DFT results

crystal, space group, case, functional, remark, result
a-InGaZnO₄ at a low density of 5.53 g/cm³, -, "O atom (bonded to 1 In, 1 Ga and 1 Zn; 2.96 Å from the defect) at an O vacancy holding one H (charge -1; as H on metal; the missing O was bonded to 1 Ga and 2 Zn; nearest metals Zn at 1.8 Å, Zn at 2.5 Å, Ga at 2.7 Å, Zn at 3.4 Å and Ga at 3.8 Å)", HSE06 on r2SCAN geometries, "such values missed their lab check; a learned potential made the glass; metals trap two of the electrons, and in HSE06 such forms are almost never as stable as charge +1", quadrupole coupling C_Q of ¹⁷O 3.87 MHz
amorphous gallium-zinc oxide (1:5 Ga:Zn), -, "O atom (of a hydroxyl; neighbours Zn at 2.01 Å (which has 4 O), Zn at 2.09 Å (4 O), Zn at 2.18 Å (4 O); H at 0.969 Å; 0.97 Å from the defect) at interstitial H (charge +1; as a hydroxyl; nearest metals Zn at 2.6 Å, Zn at 2.7 Å, Zn at 2.8 Å, Zn at 3.0 Å and Zn at 3.0 Å)", LAK ΔSCF on r2SCAN geometries, "a learned potential made the glass; includes a lasting rearrangement of the glass; without the cell's charged background, about 0.2 eV higher per unit of positive charge", core-level O 1s binding-energy shift (relative to its element's mean in the defect-free film) 1.72 eV
"AlN(101̄0) with one NH₂ on each top Al and one H on each top N, with adsorbed NH₃", -, "intact molecule, surface coverage 1.08 nm^-2", HSE06-D3//r2SCAN+rVV10, not checked against measurements, adsorption energy (negative if bound) -0.36 eV
zinc blende AlN co-doped with 8.33% Zn and 8.33% Si on the cation sites, -, "zero stress, one Al₄₀Zn₄Si₄N₄₈ special quasirandom structure (SQS)", r2SCAN+rVV10, -, mean Bader charge of Al 2.49 e; mean Bader charge of Si 3.14 e; mean Bader charge of Zn 1.08 e; mean Bader charge of N -2.43 e
GaAs, F-43m, "As on Ga's site at the Ga core of the Frank partial of vacancy type, Burgers vector 1/3⟨111⟩, line along ⟨110⟩, fault plane (111), lowest core structure found, one defect per 16.0 Å of line", HSE06 on r2SCAN geometries, the same calculation in r2SCAN missed its lab check in Si, "binding energy to the dislocation (positive if they attract, Fermi level 0.1 eV above the valence band) 1.39 eV; binding energy to the dislocation (positive if they attract, Fermi level 1.22 eV above the valence band) 2.99 eV"
methylated amorphous SiO₂ with 2.8 × 10¹⁴ Si-CH₃/cm² and 1.4 × 10¹⁴ OH/cm² (SiOCH model), -, "1,3-dimethylimidazol-2-ylidene adsorbed, cell footprint 1.45 nm²", transition-state theory on HSE06-D3(BJ)//r2SCAN+rVV10, not checked against measurements; one patch of a glass that a learned potential made; the slab may have a lower form, Arrhenius activation energy of molecular desorption (250 °C) 1.18 eV; log10 of the rate constant of molecular desorption in s⁻¹ (150 °C) 3.2; log10 of the rate constant of molecular desorption in s⁻¹ (250 °C) 5.9; log10 of the rate constant of molecular desorption in s⁻¹ (350 °C) 7.7; log10 of the rate constant of molecular desorption in s⁻¹ (450 °C) 9.0
bare TiN(100), -, "reaction C6H6 → C6H5* + H* (by C-H scission, with the H going to the surface's N), 1.16 nm² cell", r2SCAN+rVV10, this method missed its lab check on barriers; its electronic state is in doubt, activation barrier (from the adsorbed state) 1.58 eV; transition-state energy (relative to the separated reactants) 0.79 eV
Cl-terminated Si(100)-(2×1) (one Cl per dimer atom), -, "one impact of a neutral 15 eV Ar atom, incident along the normal, aimed at a point 0.1 Å from the highest atom, which is Cl, on a line that passes 0.10 Å from Cl 1.9 Å above the top and 0.67 Å from Si at the top, slab at 0 K, at the moment of the greatest force on the projectile", r²SCAN, "not checked against measurements; one trajectory, not a mean", potential energy (relative to the slab at rest and the projectile far away) 8.42 eV
WOCl₄ + SiH₃ → WOCl₃ + SiH₃Cl reaction with all species adsorbed on the Si-terminated (112) surface of the tetragonal phase of WSi₂, -, -, rev-vdW-DF2, this method puts whole depositions too far uphill; the surface itself rearranges, reaction energy (each species adsorbed separately) 0.08 eV
clean (110) facet of W, -, "reaction [C2H3O2]* + HfCl4 → Cl* + [C2H3O2]HfCl3* at a full inhibitor layer of acetic acid (bound by AcOH → C2H3O2* + ½ H2; 7.4 per nm²), cell footprint 1.48 nm²", r2SCAN+rVV10, an unconfirmed saddle, reacting Hf-O distance at the transition state 3.23 Å; reacting Hf-Cl distance at the transition state 2.59 Å; reacting Cl-W distance at the transition state 3.84 Å
"thermal atomic layer deposition of CoSi₂ on the silicon-terminated (111) surface of CoSi₂ from Co(1,4-diisopropyl-1,4-diazabutadiene)2 followed by Si₃H₈", -, "doses: 10 Pa for 2 s then 100 Pa for 10 s, with 5 s purges, iPr-dad: 1,4-diisopropyl-1,4-diazabutadiene", a mean-field microkinetic model on rev-vdW-DF2 (worse than guessing on published processes), "this model missed its lab check; growth from the precursor alone may be false; the model has no sink for the precursor's carbon, so any that stays limits growth; no growth of CoSi2, with solid Si3N4 favoured; that may be false, as this functional puts deposition too far uphill", net Co growth per cycle (200 °C) 0.00 atoms/nm²; net Si growth per cycle (200 °C) 0.00 atoms/nm²; net Co growth per cycle (300 °C) 0.00 atoms/nm²; net Si growth per cycle (300 °C) 0.00 atoms/nm²; net Co growth per cycle (400 °C) 0.00 atoms/nm²; net Si growth per cycle (400 °C) 0.00 atoms/nm²
amorphous phase of LaAlO₃, -, "reaction La-O + NH3 → La-NH2 + H-O of one molecule with one La-O bond, at one 2.59 Å bond picked as typical, with the attacked La bonded to 7 O, and the leaving O to 1 Al and 3 La at angles of 92°, 99° and 102° to the bond, in the product", r2SCAN+rVV10, a learned potential made the glass; other bonds change too, Bader charge of the attacked La 2.16 e; Bader charge of the leaving O -1.48 e; Bader charge of the molecule's N -1.50 e; Bader charge of the transferred H 0.64 e